First-principles data

Task: estimate the r²SCAN+rVV10 result for a substitutional oxygen pair on neighboring Se sites in opposite sublayers of substrate-free monolayer WSe2 (2H phase) (remark: not checked against measurements).
Answer: formation energy of the neutral defect relative to gas-phase O2 and solid Se -3.75 eV